First-principles data

BEEF-vdW gives IrZnIn$_2$ (P6$_3$/mmc) a density of states within about 0.4 eV of the Fermi energy of 0.238 states/eV per atom.

HSE06 predicts that Fe at the Rh position (Fe$_{\mathrm{Rh}}$) in RhAs$_3$ (Im$\bar{3}$) (substitution level 1/8) has a calculated gap between the highest occupied and lowest unoccupied levels of 0.000 eV.

PBEsol+DMFT predicts that a two-dimensional (2D) nanosheet of NiSe$_2$ (P$\bar{3}$m1) (thickness 1 layer) has a largest local d moment surviving at long times in the paramagnet of 0.056 μ_B, a largest instantaneous d-electron local moment of 1.097 μ_B and a quasiparticle mass enhancement of 1.096.

SOGGA gives Au at the Ir position (Au$_{\mathrm{Ir}}$) in HfIrCu$_4$ (F$\bar{4}$3m) (substitution level 1/4) a substitutional energy of -0.33 eV.

r²SCAN gives Os substituting for Fe in HfCrFeAl (F-43m) (1 in 8) (remark: doubtful) a total magnetization of the cell of 24 μ_B and a max. atomic spin moment m$_s$ of 3.342 μ_B.

PBEsol gives Pb substituting for Ta (site 2 of 2) in Ta5Nb3C8 (P4/mmm) (1 in 10) a substitutional energy of 7.88 eV.

AM05 predicts that the (001) surface of Mo2VO6 (P42/mnm) (8.3 Å film) (remark: doubtful: the cell's symmetry or starting geometry may have kept it from a lower structure) has a density of states within about 0.2 eV of the Fermi energy of 0.507 states/eV per atom, a spin polarisation of the electronic states near the Fermi level of 38.32 % and a max. atomic spin moment m$_s$ of 1.275 μ_B.

mBJ predicts that As at the Si position (As$_{\mathrm{Si}}$) in Al$_2$SiO$_5$ (Pnnm) (substitution level 1/4) has a calculated gap between the highest occupied and lowest unoccupied levels of 2.406 eV.

SCAN predicts that CoGa$_2$ (Fm$\bar{3}$m) has a calculated energy band gap of 0.00 eV.

r²SCAN predicts that a neutral Zn monovacancy (V$_{\mathrm{Zn}}$) (14-fold site) in RhAu$_2$Zn$_3$ (P4/mmm) (relative to the pure elements, supercell of 24 atoms) has a formation energy of 0.72 eV.

PBEsol gives a neutral Al monovacancy (V$_{\mathrm{Al}}$) (next to 2 Al) in Ca$_5$Al$_4$ (C2/m) (36-site supercell, μ_Al at the Al-rich limit) a formation energy of 0.74 eV.

PBEsol+DMFT gives the (110) Mg$_2$Cr$_2$O$_7$ surface (C2/m) (14.8 Å slab) a largest local d moment surviving at long times in the paramagnet of 1.864 μ_B and a largest instantaneous d-electron local moment of 2.291 μ_B.

r²SCAN predicts that Ga at the Ni position (Ga$_{\mathrm{Ni}}$) in NiCo$_2$S$_4$ (I4$_1$/amd) (substitution level 1/4) has a lattice parameter a of 6.629 angstrom, a c-axis length of 9.378 angstrom, a doped-site bond distance d$_{avg}$, averaged over the 4 nearest neighbours of 2.279 angstrom and a lattice volume change on a per-atom basis of 2.682 %.

rev-vdW-DF2 predicts that Cd substituting for Cu (next to 4 Cu, 2 Fe and 8 Hf) in Hf4FeCu3 (Pmmm) (1 in 12) (remark: doubtful: it includes the strain energy of another functional's geometry) has a substitutional energy of 0.90 eV.

mBEEF predicts that a neutral native Au interstitial (Au$_{\mathrm{i}}$) in Y$_4$AuAg$_3$ (P4/mmm) (relative to the pure elements, supercell of 32 atoms) (remark: doubtful: it includes the strain energy of another functional's geometry) has a formation energy of 0.83 eV.

r²SCAN gives Si at the Sn position (Si$_{\mathrm{Sn}}$) in Ag$_2$HgSnS$_2$Se$_2$ (Fmm2) (substitution level 1/4) a lattice parameter a of 8.165 angstrom, a length of lattice vector b of 8.389 angstrom, a c-axis length of 12.06 angstrom, a doped-site bond distance d$_{avg}$, averaged over the 4 nearest neighbours of 2.230 angstrom and a lattice volume change on a per-atom basis of -2.217 %.

PBEsol gives the (001) FeCo$_4$Ni$_4$ surface (I4/mmm) (6.9 Å slab) a density of states within about 0.2 eV of the Fermi energy of 1.315 states/eV per atom, a spin polarisation of the electronic states near the Fermi level of -72.79 % and a max. atomic spin moment m$_s$ of 2.947 μ_B.

MS0 predicts that Te substituting for Ta (site 2 of 2) in SrTa4O11 (P6322) (1 in 8) has a calculated gap between the highest occupied and lowest unoccupied levels of 0.000 eV.

HSE06 predicts that the (110) YTi$_2$Co$_3$ surface (P4/mmm) (4.2 Å slab) has a workfunction of 3.45 eV.

r²SCAN predicts that the (001) surface of LaPb (I41/amd) (22.1 Å film) has a surface energy per unit area of 0.50 J m⁻².

LDA gives Sn at the Ga position (Sn$_{\mathrm{Ga}}$) (next to 3 As and 1 P) in Ga$_3$Al$_2$P$_2$As$_3$ (C2) (substitution level 1/9) (remark: doubtful: it includes the strain energy of another functional's geometry) a substitutional energy of 1.55 eV.

PBEsol predicts that Zn at the Cu position (Zn$_{\mathrm{Cu}}$) in CoCuAl$_2$ (Fm$\bar{3}$m) (substitution level 1/8) has a density of states within about 0.4 eV of the Fermi energy of 0.510 states/eV per atom.

HSE06 predicts that a film, in (11$\bar{2}$0) orientation, of AgCu$_2$ (parent-cubic {211} orientation, thickness of about 8 Å, with replacement of the outermost silver by rhodium) has a workfunction of 4.57 eV.

HSE06 gives the (100) Hf$_8$Si surface (I4/mmm) (9.3 Å slab) a density of states within about 0.2 eV of the Fermi energy of 0.658 states/eV per atom.